Computed values

We ran DFT (r2SCAN) on an O atom (bonded to 2 In, 1 Ga and 1 Zn; 3.77 Å from the defect) at interstitial H (charge -1; as H on metal; nearest metals Zn at 1.8 Å, In at 1.9 Å, Zn at 2.7 Å, Ga at 2.7 Å and In at 2.8 Å) in a-InGaZnO4 (low density, 5.24 g/cc) (remark: not checked against measurements; a learned potential made the glass; usually not the lowest form at this charge; includes a lasting rearrangement of the glass; without the cell's charged background, about 0.2 eV higher per unit of positive charge; with the core hole its sign may differ) and found that its initial-state O 1s binding-energy shift (relative to its element's mean in the defect-free film) is 0.26 eV and its initial-state O 1s binding-energy shift (relative to the same atom without the defect) is -0.24 eV. We ran DFT (r2SCAN) on an O atom (bonded to 3 In and 1 Zn; 3.42 Å from the defect) at an O vacancy holding two H (charge 0; as two H on metals; the missing O was bonded to 2 In and 2 Zn; nearest metals Zn at 1.9 Å, In at 2.2 Å, Zn at 2.5 Å, In at 2.5 Å and Zn at 3.0 Å) in amorphous phase of In-Ga-Zn-O with 3:1:1 cation stoichiometry (remark: not checked against measurements; a learned potential made the glass; with the core hole its sign may differ) and found that its initial-state O 1s binding-energy shift (relative to its element's mean in the defect-free film) is 0.20 eV and its initial-state O 1s binding-energy shift (relative to the same atom without the defect) is 0.29 eV.